r²SCAN + transition-state theory with a kT/h prefactor run on Si dangling bond (back-bonded to two Ge and one Si) near the HfO₂/SiO₂/Si₀.₇₅Ge₀.₂₅(001) interface with Si₀.₇₅Ge₀.₂₅ strained to Si, 0.6 Å into the Si0.75Ge0.25 from interface 4, the lower (001) face of Si0.75Ge0.25 against SiO2, total charge -1, reaction: Si-H → bare Si + H in a nearby bond (remark: one path at one site in one model; the bonds that change differ from those named; the same calculation in HSE06 missed its lab check) finished: log10 of the zero-point-corrected reverse rate per second (at 125 °C) = 8.7, log10 of the zero-point-corrected reverse rate per second (at 400 °C) = 10.6
r2SCAN run on interstitial Mo atom in amorphous hydrogenated silicon nitride, a-SiN:H, containing 20 at.% H, charge +1, mean over cells' lowest sites (remark: the glass is a bond-switching model) finished: net spin moment = 2.5 μB
HSE06 (partly with r²SCAN force constants) + T-matrix run on 4H-SiC, W substitutional on C (W_{C}), 4H polytype, hexagonal (h) C site, charge +3, 1 unpaired electron, W relaxed off the site, like an interstitial beside a vacancy (remark: not checked against measurements; the defect's scattering is probably a little low; a charged defect's resonance can depend on the cell's size; leaves out scattering by the defect's spin or reorientation; from a small supercell, whose images affect the defect strongly) finished: lowest resonant phonon-scattering frequency (sharp or broad, from the scattering phase shifts) = 2.6 THz
r²SCAN+rVV10//rev-vdW-DF2 run on elementary step CH2CF2* + * → CHCF2* + H* on Rh(100) (remark: the same calculation in rev-vdW-DF2 missed its lab check) finished: activation barrier from the adsorbed reactant = 0.45 eV, energy of the transition state relative to the gas-phase reactant = -1.24 eV
r²SCAN ΔSCF run on amorphous indium gallium zinc oxide with an atomic ratio of In:Ga:Zn = 1:1:2, O atom (neighbours Ga at 1.83 Å (which has 4 O), Zn at 1.91 Å (4 O), In at 2.31 Å (6 O); 2.6 Å from the defect) at interstitial H (charge -1; as H on metal; nearest metals Zn at 1.6 Å, Zn at 1.9 Å, Ga at 2.5 Å, Zn at 2.6 Å and Ga at 3.0 Å) (remark: not checked against measurements; a learned potential made the glass; usually not the lowest form at this charge; without the cell's charged background, about 0.2 eV higher per unit of positive charge) finished: core-level O 1s binding-energy shift (relative to its element's mean in the defect-free film) = -0.80 eV
r2SCAN run on alpha-quartz SiO₂, pair made of an As substitutional on Si and a C substitutional on O (As_{Si}–C_{O}), net spin 0 μB at charge -1 and 1 μB at charge -2, in a metastable form at charge -1 (remark: it has rearranged away from the named sites; one charge is never the lowest (negative U); the pair isn't bound at some charges; the carrier changes its orbital on the way; from an extrapolated curve; such barriers missed their lab check, and real ones can be far lower) finished: classical capture barrier from the configuration-coordinate curves (electron capture at charge -1) = 0.38 eV, Marcus capture barrier (electron capture at charge -1) = 0.30 eV, Marcus capture barrier (hole capture at charge -2) = 1.28 eV
r²SCAN+rVV10 run on wz-ZnS with a cation-site Cd concentration of 33.3%, stress-free, one quasi-random Zn32Cd16S48 cell, single domain finished: clamped-ion piezoelectric constant e33 = -0.70 C/m², internal-strain part of the piezoelectric constant e33 = 1.03 C/m², clamped-ion elastic constant C33 = 167 GPa
r2SCAN run on Ag (space group Fm-3m), vanadium (V, which isn't a vacancy) on Ag's site next to a vacancy of Ag, in the lowest form on its migration path (remark: a rival form or path lies close; the same calculation in PBEsol missed its lab check) finished: isotropic principal value of the elastic dipole (positive if it expands the crystal) = -4.0 eV